{"compound": "LaAlO3 glass", "system": "reaction Al-O + HF → Al-F + H-O of one molecule with one Al-O bond, product, at a typical 1.77 Å Al–O bond, attacked Al bonded to 4 O, leaving O to 1 Al and 3 La at 98°, 101° and 139° to the bond", "method": "r2SCAN+rVV10", "remark": "a learned potential made the glass; other bonds change too; the molecule falls apart with no barrier; the attacked bond doesn't fully break", "separation between the Al under attack and the departing O [Å]": 1.87, "d(Al–F) between the attacked atom and the F from the molecule [Å]": 1.94, "distance between the F of the molecule and the transferred H [Å]": 2.09, "distance between the leaving O and the transferred H [Å]": 1.00}
{"compound": "amorphous MgAl2O4", "system": "reaction Al-O + HF → Al-F + H-O of one molecule with one Al-O bond, at one 1.77 Å bond picked as typical, with the attacked Al bonded to 4 O, and the leaving O to 1 Al and 3 Mg at angles of 104°, 115° and 128° to the bond, in the product", "method": "r2SCAN+rVV10", "remark": "a learned potential made the glass; other bonds change too; the molecule falls apart with no barrier; the attacked bond doesn't fully break", "separation between the Al under attack and the departing O [Å]": 1.91, "d(Al–F) between the attacked atom and the F from the molecule [Å]": 2.14, "distance between the F of the molecule and the transferred H [Å]": 1.93, "distance between the leaving O and the transferred H [Å]": 0.97}
{"compound": "Al2SiO5 glass", "system": "reaction Al-O + H2 → Al-H + H-O of one molecule with one Al-O bond, at one 1.7 Å bond picked for a low transition state and for a low product, with the attacked Al bonded to 4 O, and the leaving O to 2 Al at an angle of 126° to the bond, with the molecule beside it, before it reacts", "method": "r2SCAN+rVV10", "remark": "a learned potential made the glass", "separation between the Al under attack and the departing O [Å]": 1.70, "Al–H distance (attacked atom to the molecule's attacking atom) [Å]": 3.48, "distance between the attacking H of the molecule and the transferred H [Å]": 0.75, "distance between the leaving O and the transferred H [Å]": 2.17}